First-principles data

r2SCAN meta-GGA run on Sc₂C in P-31m, #162 finished: colour parameter L* = 70, CIELAB a* = 7, b* = 9, CIELAB chroma C* = 11
r2SCAN meta-GGA run on Sc₂CoSi₂ in C2/m, #12 finished: principal component of the electric field gradient at the cobalt site = 4.40 ×10²¹ V/m², ηQ(Co) = 0.77, Co NQCC (absolute value) = 44.7 MHz, highest zero-field quadrupole resonance frequency of the Co nuclei = 8.96 MHz
r2SCAN meta-GGA run on Sr₂AgHg in Amm2, #38 finished: luminous transmittance of a 10 nm thick film = 54 %, width of the energy range where the principal components of Re ε differ in sign = 0.00 eV, interband ε2 averaged over 800–2500 nm = 36
r²SCAN+rVV10 run on CsTiCl₅ in Imm2, #44 finished: E_hull = 103 meV atom⁻¹, cohesive energy = 3.76 eV atom⁻¹, ρ = 2.31 g/cm^3